DFT results

When an O atom (neighbours In at 2.09 Å (which has 3 O), In at 2.20 Å (5 O), In at 2.30 Å (6 O); 3.23 Å from the defect) at an O vacancy (charge 0; the missing O was bonded to 3 In and 1 Ga; nearest metals In at 1.5 Å, In at 2.1 Å, In at 2.4 Å, Ga at 2.8 Å and In at 3.7 Å) in a-InGaZnO4 cooled at a rate of 270 × 10¹² K/s (spectral broadening 1 eV, measured ZnO peak used as the energy calibration standard) is calculated with r2SCAN with a full core hole (remark: such values missed their lab check; a learned potential made the glass), the oxygen K-edge XAS onset (0.25 Mb cross-section threshold) is 530.55 eV, the centre of gravity of the oxygen K-edge X-ray absorption spectrum over 528–548 eV is 537.90 eV, the O K-edge XAS peak position (1st of 3 peaks) is 533.2 eV, the energy of the 2nd of 3 peaks in the O K-edge XANES is 537.9 eV and the O K-edge photoabsorption peak location (no. 3 of 3) is 541.2 eV.